Calculated properties

Crystal & System & Functional & Remark & Shortest bond from adsorbate F to surface Ti [angstrom] & Largest Δd(F-F) on adsorption [angstrom] \\
\hline
F2 adsorbed on chlorinated rutile TiO2(110), with 2.6 terminal Cl and 2.6 bridging Cl per nm² & coverage 0.87 per nm², intact & r²SCAN+rVV10 & at best metastable, as a reacted form is lower in r2SCAN+rVV10 & 2.42 & 0.042 \\